At the VASP (r2SCAN) with the Fermi model level, 60 nm Ge with [As] = 2×10¹⁹ cm⁻³ on a background of [Ga] = 1×10¹⁸ cm⁻³ (anneal: 580 °C, 0.3 s) shows an electrically active surface concentration of 0.812 10¹⁹ cm⁻³.
At the r2SCAN solubility by mass action in a pair-diffusion simulation level, Si:P (20 nm, 7.5×10²⁰ cm⁻³) on Si:B (1×10¹⁸ cm⁻³) annealed for 0.0047 s at 1250 °C with 0.68× interstitials shows an electrically active surface concentration of 33.0 10¹⁹ cm⁻³.